Calculated properties

Formula & Functional & Distance to the nearest Zr atom at the step's foot [Å] & Magnitude of the Hirshfeld-partitioned spin moment at the step foot [μ_B] \\
\hline
a single Ag adatom at an A step (with a square microfacet) of Zr(0001) & PBEsol & 2.85 & 0.00 \\